Simulation summary

ZnCsSbBrCl5 [P1, No. 1] by r2SCAN meta-GGA (remark: doubtful: the cell and its end members may not have kept one structure) => energy of mixing from CsZnSbCl6 and CsZnSbBr6 in the P312 structure -1.881 meV/atom